Computed values

Calculations on MoAs2 (C2/m) with DFT-r2SCAN yield a permittivity at 633 nm (ε1) of 17 and a permittivity at 633 nm (ε2) of 16.